Calculated properties

Compound; Case; Functional; Remark; d_min(C–H) [Å]; Longest C-H bond distance [Å]; Carbon–nitrogen bond length [Å]; Height h above the top non-H atom of the adsorbate-free slab [Å]
a-SiO2 with CH3 bonded to surface Si at 4.1 groups/nm²; "C atom (in a molecule with no bond to the surface; bonded to 3 H and N; one of 8 alike) of intact adsorbed Sn(NMe2)4, θ = 0.69 nm⁻²"; r2SCAN+rVV10; one small patch, and a learned potential made the glass; 1.09; 1.10; 1.44; 4.3